First-principles data

r2SCAN+rVV10 run on tetragonal BiLa7N2Sb2 (space group No. 139) finished: resistivity times mean free path along worst axis = 76.3 ×10⁻¹⁶ Ω m²
r2SCAN meta-GGA run on tetragonal CaIn4La5 (space group No. 123) finished: resistivity times mean free path along worst axis = 136 ×10⁻¹⁶ Ω m²
r2SCAN meta-GGA run on tetragonal In2TaTi3 (space group No. 123) finished: resistivity times mean free path along worst axis = 185 ×10⁻¹⁶ Ω m²
r2SCAN meta-GGA run on tetragonal As2LaNi2 (space group No. 129) finished: resistivity times mean free path along worst axis = 39.9 ×10⁻¹⁶ Ω m²
r2SCAN meta-GGA run on tetragonal Au2Ge2La (space group No. 139) finished: resistivity times mean free path along worst axis = 18.8 ×10⁻¹⁶ Ω m²
r2SCAN meta-GGA run on orthorhombic AuGaSr (space group No. 44) finished: resistivity times mean free path along worst axis = 51.1 ×10⁻¹⁶ Ω m²
r2SCAN meta-GGA run on TiSi (space group Cmcm) finished: resistivity times mean free path along worst axis = 24.5 ×10⁻¹⁶ Ω m²
r2SCAN meta-GGA run on ScTiCo (space group P-62m) finished: resistivity times mean free path along worst axis = 23.8 ×10⁻¹⁶ Ω m²
r2SCAN meta-GGA run on hexagonal B4HfMn (space group No. 191) finished: resistivity times mean free path along worst axis = 51.5 ×10⁻¹⁶ Ω m²
r2SCAN meta-GGA run on orthorhombic NiP2Ti (space group No. 62) finished: resistivity times mean free path along worst axis = 22.4 ×10⁻¹⁶ Ω m²
r2SCAN meta-GGA run on tetragonal Co4CrNi (space group No. 123) finished: resistivity times mean free path along worst axis = 9.81 ×10⁻¹⁶ Ω m², spin polarisation of current = 4 %
r2SCAN meta-GGA run on orthorhombic B4La2Ru5 (space group No. 69) finished: resistivity times mean free path along worst axis = 19.2 ×10⁻¹⁶ Ω m²
r2SCAN+rVV10 run on hexagonal Bi2FeGd6 (space group No. 189) finished: resistivity times mean free path along worst axis = 62.8 ×10⁻¹⁶ Ω m², spin polarisation of current = 82 %
r2SCAN meta-GGA run on orthorhombic NbRhV2 (space group No. 40) finished: resistivity times mean free path along worst axis = 15.0 ×10⁻¹⁶ Ω m²
r2SCAN meta-GGA run on orthorhombic Ce2CsNiS5 (space group No. 71) finished: resistivity times mean free path along worst axis = 245 ×10⁻¹⁶ Ω m²
r2SCAN+rVV10 run on monoclinic Au2Bi6PtRh (space group No. 14) finished: resistivity times mean free path along worst axis = 23.5 ×10⁻¹⁶ Ω m²
r2SCAN meta-GGA run on tetragonal FeIn4Ir5 (space group No. 123) finished: resistivity times mean free path along worst axis = 37.7 ×10⁻¹⁶ Ω m²
r2SCAN meta-GGA run on hexagonal CaCo3Ga2 (space group No. 191) finished: resistivity times mean free path along worst axis = 20.9 ×10⁻¹⁶ Ω m²
r2SCAN meta-GGA run on Ca2MgScS4 (space group P2/m) finished: resistivity times mean free path along worst axis = 30.8 ×10⁻¹⁶ Ω m²
r2SCAN meta-GGA run on tetragonal SiTa4Zn (space group No. 97) finished: resistivity times mean free path along worst axis = 18.5 ×10⁻¹⁶ Ω m²
r2SCAN meta-GGA run on orthorhombic CoCuNiS4 (space group No. 74) finished: resistivity times mean free path along worst axis = 48.4 ×10⁻¹⁶ Ω m²
r2SCAN meta-GGA run on tetragonal Au2ScZn2 (space group No. 139) finished: resistivity times mean free path along worst axis = 16.7 ×10⁻¹⁶ Ω m²
r2SCAN meta-GGA run on tetragonal MnNi14Sb (space group No. 123) finished: resistivity times mean free path along worst axis = 11.3 ×10⁻¹⁶ Ω m², spin polarisation of current = 58 %
r2SCAN meta-GGA run on rhombohedral B6Fe2Nd5 (space group No. 166) finished: resistivity times mean free path along worst axis = 51.3 ×10⁻¹⁶ Ω m²
r2SCAN meta-GGA run on orthorhombic Ag5Au2In (space group No. 55) finished: resistivity times mean free path along worst axis = 13.2 ×10⁻¹⁶ Ω m²
r2SCAN+rVV10 run on AgSnSi2Te6 (space group C2/c) finished: resistivity times mean free path along worst axis = 97.6 ×10⁻¹⁶ Ω m²
r2SCAN meta-GGA run on tetragonal Mg14ScY (space group No. 123) finished: resistivity times mean free path along worst axis = 18.9 ×10⁻¹⁶ Ω m²
r2SCAN meta-GGA run on Sc2Ni4GaSi3 (space group P-4m2) finished: resistivity times mean free path along worst axis = 17.0 ×10⁻¹⁶ Ω m²
r2SCAN meta-GGA run on Sr8Ga2Al (space group C2/m) finished: resistivity times mean free path along worst axis = 191 ×10⁻¹⁶ Ω m², spin polarisation of current = 96 %
r2SCAN meta-GGA run on orthorhombic Au4In2SbSn (space group No. 69) finished: resistivity times mean free path along worst axis = 10.8 ×10⁻¹⁶ Ω m²
r2SCAN meta-GGA run on rhombohedral NSc2Sn (space group No. 166) finished: resistivity times mean free path along worst axis = 70.0 ×10⁻¹⁶ Ω m²
r2SCAN meta-GGA run on V2Ni3B2 (space group Cmmm) finished: resistivity times mean free path along worst axis = 21.7 ×10⁻¹⁶ Ω m²